Computed values

HfMoC (space group P31m, no. 157), N substitutional on C (site 1 of 2), 1-in-9 replacement; PET-OMat-S (machine-learned potential); substitution energy: -1.4 eV
Pd2TeSe3 (space group P21), sheet, 2 layers; optB88-vdW; calculated smallest valence-to-conduction band gap at the same k-point: 0.849 eV
γ-lithium metaaluminate, Mg substitutional on Li, 1-in-8 replacement; rev-vdW-DF2 (remark: doubtful: it includes the strain energy of another functional's geometry); substitution energy: 2.0 eV
cubic boron antimonide; DFT (PBEsol); calculated smallest valence-to-conduction band gap at the same k-point: 2.474 eV